First-principles data

r2SCAN+rVV10 + transition-state theory with a kT/h prefactor run on a Si dangling bond (backed by three O) near the interface of SiO2 on the polar faces of 4H-SiC, 4.6 Å into the amorphous SiO2 from interface 1, the Si face, (0001), of 4H-SiC against SiO2, total charge 0, reaction: Si• + H2O → Si-OH + H (remark: one path at one site in one model; a higher saddle may be missing; more than one step, with one saddle converged; not checked against measurements) finished: log10 of the zero-point-corrected forward rate per second (at 125 °C) = 5.7, log10 of the zero-point-corrected forward rate per second (at 400 °C) = 8.8, log10 of the zero-point-corrected reverse rate per second (at 125 °C) = -4.1, log10 of the zero-point-corrected reverse rate per second (at 400 °C) = 3.1
ωB97M-V//ωB97X-D3(BJ) run on gas-phase EI fragmentation VOF2 + e⁻ → [VOF]⁺ + F + 2e⁻ (remark: not checked against measurements) finished: thermochemical threshold energy at 0 K = 14.33 eV
harmonic transition-state theory on optB88-vdW//rev-vdW-DF2 run on reaction Hf(cyclo[CCHCHCHCH])* → Hf* + cyclo[CCHCHCHCH]* on Hf/N-terminated HfN(100) (remark: the same calculation in rev-vdW-DF2 missed its lab check on barriers; the program warned about an electronic state; DFT didn't follow the whole path) finished: log10 of the forward rate constant in s⁻¹ (200 °C) = -6.5, log10 of the forward rate constant in s⁻¹ (300 °C) = -3.1, log10 of the forward rate constant in s⁻¹ (400 °C) = -0.8, log10 of the backward rate constant in s⁻¹ (300 °C, per site at unit coverages) = 8.2
optB88-vdW//rev-vdW-DF2 run on dissociation step *CHNH → *CH + *NH on the (111) facet of Pt (remark: the same calculation in rev-vdW-DF2 missed its lab check) finished: activation barrier from the adsorbed reactant = 1.84 eV